DFT results

HISS gives nitrogen substituting for oxygen in amorphous indium gallium zinc oxide (In:Ga:Zn = 3:1:1) (at an O site originally bonded to Zn at 2.00 Å, Zn at 2.06 Å, In at 2.12 Å, In at 2.21 Å) (remark: a learned potential made the glass; not checked against measurements, and a related check on crystals missed; one site in one model) an O-vacancy filling reaction energy vs. ½N2 (q_empty = 0, q_filled = -1, EF at CBM, favorable below zero) of -0.41 eV and an O-vacancy filling reaction energy vs. ½N2 (q_empty = +2, q_filled = -1, EF at CBM, favorable below zero) of -0.59 eV. RPBE//rev-vdW-DF2 predicts that CHNH2(a) → CNH2(a) + H(a) on the Si-terminated (111) face of NiSi2 has an ETS − EIS, with the adsorbed reactant as initial state of 1.58 eV. LAK on r2SCAN geometries gives an O atom (bonded to 3 In and 1 Zn; 3.17 Å from the defect) at an O vacancy holding one H (charge +1; as H on metal; the missing O was bonded to 4 In; nearest metals In at 2.1 Å, In at 2.3 Å, In at 2.3 Å, In at 2.5 Å and Ga at 3.5 Å) in amorphous oxide with a metal composition of In:Ga:Zn = 3:1:2 (remark: such values missed their lab check; a learned potential made the glass) a ¹⁷O QCC (C_Q) of -1.84 MHz. r2SCAN+rVV10 on r2SCAN geometries predicts that one impact of a neutral 50 eV Ar atom on Cl-Si(100)(2×1) with one Si-Cl bond on each dimer atom (incident at 55° from the normal, on a line that passes 1.76 Å from Cl 1.9 Å above the top and 0.50 Å from Cl 1.9 Å above the top, slab at 0 K, at the moment of the greatest force on the projectile) (remark: not checked against measurements; one trajectory, not a mean) has an E_pot − E_pot(slab at rest, projectile at ∞) of 21.47 eV.